{"compound": "cubic Cs3 F1 O4 S1", "space_group": "P-43m, no. 215", "system": "Se replacing F (SeF), 1 in 4", "method": "r2SCAN", "substitution energy [eV]": 6.0}
{"compound": "cubic Ge1 Pt1 Rh1(110) surface", "space_group": "F-43m, no. 216", "system": "8.1 Å film", "method": "r²SCAN+SOC", "density of states within about 0.2 eV of the Fermi level [states/eV per atom]": 0.482}
{"compound": "orthorhombic Pt4 Si4 Ti3", "space_group": "Immm, no. 71", "method": "SCAN+rVV10", "volume [Å³ per atom]": 15}
{"compound": "Ag2ZnF5", "space_group": "Cc", "system": "Hg substituting for Zn, 1 in 4", "method": "PBEsol", "mean distance from the doped site to its 6 nearest neighbours [Å]": 2.332, "change in volume per atom [%]": 4.380}
{"compound": "Al1 Pd8", "system": "(001) slab, about 8 Å thick, with Si for the outermost Al", "method": "HSE06", "density of states within about 0.2 eV of the Fermi level [states/eV per atom]": 0.617}
{"compound": "orthorhombic Al2 Cu1 Ir1", "space_group": "Cmme, no. 67", "method": "SevenNet-l3i5 (machine-learned potential)", "volume [Å³ per atom]": 14}
{"compound": "orthorhombic Al2 S1 Se2(010) surface", "space_group": "Imm2, no. 44", "system": "11.3 Å film", "method": "SCAN", "ionization potential [eV]": 6.6}
{"compound": "monoclinic Al7 Co4 Ni1 Pt2", "space_group": "Pm, no. 6", "method": "BEEF-vdW", "net magnetic moment [μB per atom]": 0.2}
{"compound": "tetragonal Pt8 Ta1(110) surface", "space_group": "I4/mmm, no. 139", "system": "11.8 Å film", "method": "WC", "work function [eV]": 5.2}
{"compound": "tetragonal La1 O4 Sb1(001) surface", "space_group": "I4_1/a, no. 88", "system": "11.6 Å film", "method": "r2SCAN", "ionization potential [eV]": 7.4}
{"compound": "MgNi5", "system": "(010) film, about 11 Å thick, with Pd for the outermost Ni", "method": "PBEsol", "density of states within about 0.2 eV of the Fermi level [states/eV per atom]": 1.104, "spin polarisation near the Fermi level [%]": -51.33, "largest spin moment on one atom [μB]": 0.541}
{"compound": "orthorhombic Pb1 Ru1 Sn1", "space_group": "Ima2, no. 46", "method": "r2SCAN", "formation energy [eV per atom]": 0.1}
{"compound": "monoclinic Ca3 Nb1 O8 V1", "space_group": "Cm, no. 8", "method": "LDA", "calculated band gap [eV]": 3.5}
{"compound": "Be4SbAsN6", "space_group": "Cm", "method": "PBEsol+D3(BJ)", "formation energy [eV per atom]": -0.6}
{"compound": "CoAu2In2", "space_group": "P3m1", "system": "Ga substituting for Au (11-fold site), 1 in 12", "method": "PET-OMat-S (machine-learned potential)", "substitution energy [eV]": 0.4}
{"compound": "hexagonal Pd1 Sc1 Y1(10-10) surface", "space_group": "P-62m, no. 189", "system": "12.2 Å film", "method": "r2SCAN", "work function [eV]": 2.8}